crystal	symmetry	system	method	remark	result
reaction Co(CH$_3$CH(CH$_3$)NCHCNCH(CH$_3$)CH$_3$)* → Co* + CH$_3$CH(CH$_3$)NCHCNCH(CH$_3$)CH$_3$* on Co/Si-terminated CoSi(100)	-	-	harmonic transition-state theory on RPBE//rev-vdW-DF2	-	log10 of the forward rate constant in s⁻¹ at 200 °C 3.7; log10 of the forward rate constant in s⁻¹ at 300 °C 5.4; log10 of the forward rate constant in s⁻¹ at 400 °C 6.6; log10(k$_{rev}$/s⁻¹) at 300 °C, per site at unit coverages 8.4
beta-gallium oxide	C2/m, no. 12	Mg-H pair (Mg$_\text{Ga}$–H$_\text{i}$), most favourable atomic arrangement for each defect charge	DD-r2SCAN	not checked against measurements	defect relaxation volume for q = 0 4.4 Å^3; rate of change of formation energy with (001) in-plane biaxial tensile strain at charge 0 -100 meV/%; ∂E$_{form}$/∂ε for [100] uniaxial loading with free lateral relaxation, tensile strain positive, charge 0 -48 meV/%